Simulation summary

Fe7B3 (space group P63mc, hexagonal); r²SCAN; net moment: 1.61 μB/atom
Na2UTiS4 (space group P2/m); r²SCAN; net moment: 0.00 μB/atom
Ca8Ga2Sn (space group C2/m, monoclinic); r²SCAN; net moment: 0.15 μB/atom
Pb2CrCl6 (space group P21/c, monoclinic); r²SCAN+U+rVV10; net moment: 0.00 μB/atom
Ac2NiSnO6 (space group P21/c, monoclinic); r²SCAN+U; net moment: 0.00 μB/atom
Tl2NpW3O12 (space group R-3m, rhombohedral); r²SCAN+U; net moment: 0.00 μB/atom
RhPt12Zn3 (space group P4/mmm); r²SCAN; net moment: 0.00 μB/atom
Fe3CrSb2(PO4)6 (space group R3); r²SCAN+U; net moment: 0.06 μB/atom
CrPt6Ag (space group P4/mmm); r²SCAN; net moment: 0.00 μB/atom
Na2CuPdF8 (space group Cmmm, orthorhombic); r²SCAN; net moment: 0.00 μB/atom
Y2Fe3Ga9 (space group Cmcm, orthorhombic); r²SCAN; net moment: 0.00 μB/atom
TaVSe4 (space group C2/m); r²SCAN+rVV10; net moment: 0.00 μB/atom
GdZnAl (space group P63/mmc); r²SCAN; net moment: 2.54 μB/atom
Cr2NiRh5 (space group I4/mmm, tetragonal); r²SCAN; net moment: 0.32 μB/atom
Gd3Ga2 (space group I4/mcm, tetragonal); r²SCAN; net moment: 0.00 μB/atom
C2H5CuO4P (space group P21/c, monoclinic); r²SCAN+rVV10; net moment: 0.00 μB/atom
GdAgOSe (space group P4bm, tetragonal); r²SCAN; net moment: 0.00 μB/atom
TaCoP (space group Pnma, orthorhombic); r²SCAN; net moment: 0.25 μB/atom
K2IrH2F8 (space group P21/c, monoclinic); r²SCAN; net moment: 0.08 μB/atom
MgVRh2 (space group Fm-3m, cubic); r²SCAN; net moment: 0.00 μB/atom
Cs3Sc2PuTe6 (space group C2/m); r²SCAN+rVV10; net moment: 0.00 μB/atom
CuMnSb2Se5 (space group Cmc21, orthorhombic); r²SCAN+rVV10; net moment: 0.45 μB/atom
BaSr2Y2Cu2PtO10 (space group Cm, monoclinic); r²SCAN; net moment: 0.00 μB/atom
Rb2Pa(IO3)6 (space group R-3, rhombohedral); r²SCAN; net moment: 0.04 μB/atom